Within r²SCAN, As_Nb in Nb2AlC MAX phase (P63/mmc) (1 out of 16) is found to have a ΔE_sub of 4.34 eV.

Ta substituting for Zr (site 1 of 2) in Zr3MoRu2Si3 (Cm) (1 in 9) was studied in PET-MAD-S 1.6 (machine-learned potential), where its ΔE_sub equals 0.78 eV.

Au_Si (site 2 of 2) in 4H-silicon carbide (1 out of 16) was studied in GGA-PBEsol, where its ΔE_sub equals 5.82 eV.

Within PET-OMat-S (machine-learned potential), Ti_V (14-fold site) in V2Ru3Fe3 (R3m) (1 out of 8) is found to have a ΔE_sub of -0.63 eV.

Ga_Al (4-fold site) in Ba5InAl5 (P-6m2) (1 out of 15) was studied in r²SCAN (remark: doubtful: the cells may differ in a second way, such as a distortion that only some of them made, so their differences needn't come from the stated change), where its ΔE_sub equals -0.45 eV.

Within SG4, Rh_Ir (next to 4 Ir and 8 Nb) in Nb3Ir4Zn (P4/mmm) (1 out of 16) (remark: doubtful: it includes the strain energy of another functional's geometry) is found to have a ΔE_sub of 0.18 eV.

Within PET-MAD-S 1.6 (machine-learned potential), F_S in 2H-niobium disulphide (P63/mmc) (1 out of 16) (remark: doubtful: it includes the strain energy of another functional's geometry) is found to have a ΔE_sub of -2.38 eV.

Within HSE06+D3(BJ), I_Se (site 3 of 3) in MoSSe (P3m1) (1 out of 12) (remark: doubtful: it includes the strain energy of another functional's geometry) is found to have a ΔE_sub of 1.88 eV.

P_N (site 1 of 3) in ScHf4N5 (C2/m) (1 out of 15) was studied in GGA-PBEsol, where its ΔE_sub equals 3.31 eV.

Within rev-vdW-DF2, Sc substituting for Al (6-fold site) in theta-Al2O3 (C2/m) (1 in 24) (remark: doubtful: it includes the strain energy of another functional's geometry) is found to have a ΔE_sub of -0.97 eV.

Within vdW-DF2, Fe substituting for Ni in Ni2PTe2 (P63/mmc) (1 in 12) (remark: doubtful: it includes the strain energy of another functional's geometry) is found to have a ΔE_sub of 0.30 eV.

C_B in LaNi4B (P6/mmm) (1 out of 6) was studied in BEEF-vdW (remark: doubtful: it includes the strain energy of another functional's geometry), where its ΔE_sub equals 1.20 eV.